Simulation summary

AlGa<sub>3</sub>Se<sub>6</sub> in P1, No. 1; B3LYP; calculated E<sub>g</sub>: 2.19 eV
Cd<sub>2</sub>MgSeTe<sub>2</sub> in C2, No. 5; PBEsol0+SOC; calculated E<sub>g</sub>: 1.69 eV
K<sub>3</sub>Na<sub>3</sub>O<sub>2</sub>S in Cm, No. 8; HSEsol; calculated E<sub>g</sub>: 2.30 eV
Se<sub>6</sub>SnTaTi in P3m1, No. 156; HSE03; calculated E<sub>g</sub>: 0.00 eV
Al<sub>4</sub>As<sub>5</sub>B in R3m, No. 160, fixed Al<sub>4</sub>BP<sub>5</sub> cell; HSE; calculated E<sub>g</sub>: 1.50 eV
BLa<sub>2</sub> in R-3m, No. 166; HSE; calculated E<sub>g</sub>: 0.00 eV
Al<sub>3</sub>Ga<sub>2</sub>P<sub>5</sub> in I-4m2, No. 119, external pressure of 3 GPa; HISS; calculated E<sub>g</sub>: 2.47 eV
Al<sub>8</sub>Sr<sub>3</sub>Y in P3m1, No. 156; GGA-PBEsol; calculated E<sub>g</sub>: 0.00 eV